Calculated properties

LDA predicts that tetragonal YMn2C2 (I4/mmm) (ferromagnetic configuration) has a net magnetization of 0.0 μB/atom.
OFR2 gives tetragonal NbPt8 (I4/mmm) an E_form of -0.4 eV per atom.
PET-MAD-S 1.6 (machine-learned potential) predicts that tetragonal Nb9AsO25 (P4/n) (uniaxial strain ε = -3% along [110]) has a strain energy Es of 7.568 meV atom⁻¹ and a uniaxial stress (tension positive) of -5.789 GPa.
PBEsol+DMFT predicts that tetragonal Pd4Ni4Pt (I4/mmm) has a largest paramagnetic-state d-shell local moment at long times of 0.569 μB, a max. d-shell μ_inst of 1.059 μB and a quasi-particle mass in units of the bare band mass of 2.188.
HSE06+D3 gives monoclinic SiF4 (C2/c) (remark: doubtful) a mh* (harmonic average over directions) of 7.064 m0.
AM05 gives tetragonal LiCa2RuO6 (I4/m) a density of electronic states g(E) within roughly 0.2 eV on either side of the Fermi level of 0.485 states/eV per atom, a degree of spin polarisation around EF of 32.93 % and a largest atomic spin magnetic moment of 0.394 μB.
PBEsol predicts that lithium niobate-type MgTiO3 (+2.25% [1-100] uniaxial strain, lateral dimensions fixed) has a mh* (harmonic average over directions) of 1.982 m0, a strain energy Es of 4.897 meV atom⁻¹ and a uniaxial stress (tension positive) of 6.715 GPa.
HSE06 gives hexagonal ZrW2 (P6_3/mmc) (lattice fixed to that of TiW2) a bulk modulus of 304 GPa.